Computed values

With r2SCAN+rVV10, we obtain for tetragonal Tl2CdSnTe4 in I-42m a lowest optic-mode frequency ω_opt,min of 25 cm⁻¹, a top of the phonon spectrum at Γ with the LO–TO correction applied of 194 cm⁻¹ and an in-phase vibration frequency of Tl and its periodic replicas of 38 cm⁻¹. Calculations on hexagonal KLiTe in P6_3/mmc with r2SCAN+rVV10 yield a lowest optic-mode frequency ω_opt,min of 56 cm⁻¹, a top of the phonon spectrum at Γ with the LO–TO correction applied of 374 cm⁻¹ and an in-phase vibration frequency of K and its periodic replicas of 112.4 cm⁻¹.